NaLiNb$_{2}$O$_{6}$ (R3, No. 146), (11$\bar{2}$0) in-plane biaxial strain of +3%; HSE06@PBE; calculated E$_{g}$ (direct): 5.868 eV